DFT results

formula, space group, case, functional, result
monoclinic Pb6SSe5, No. 12, -, SCAN+rVV10, calculated minimum direct band gap 0.512 eV
cubic barium magnesium tungstate (Ba2MgWO6), No. 225, lattice fixed to that of Ba2CdWO6, r2SCAN, calculated minimum direct band gap 3.275 eV
TlRbBi2S4, C2, -, TASK, calculated minimum direct band gap 2.346 eV
tetragonal As4Ge2HgMg, No. 82, uniaxially strained by +1.2% along [001], r2SCANh, calculated minimum direct band gap 0.806 eV; energy relative to the unstrained structure 0.558 meV atom⁻¹; applied uniaxial stress (σ > 0 for tension) 0.611 GPa